DFT results

HSE06 gives a carbon interstitial paired with a zinc substitutional in Si (silicon) (charge -1, spin 1/2, about C2v symmetry, nucleus: Si with 4 Si at 2.33 to 2.36 Å, 3.19 Å from the atom with the most spin, mean of 4 alike) (remark: a lower, rearranged state exists; the isotropic part lacks core polarization) a ²⁹Si HFC A_xx (principal value of smallest magnitude) of -34.6 MHz, a median-magnitude eigenvalue of A(²⁹Si) of -35.9 MHz and a ²⁹Si HF tensor principal value A_ii (largest in magnitude) of -45.1 MHz.